PBEsol predicts that Al/Al(111), single adatom at a B-type step with alternating Al and Ti edge atoms (remark: the added element's arrangement is assumed) has a distance to the nearest Al atom at the step's foot of 2.68 angstrom, a q_Bader at the step foot of -0.15 e and a Hirshfeld local magnetic moment magnitude at the bottom of the step of 0.00 Bohr magnetons.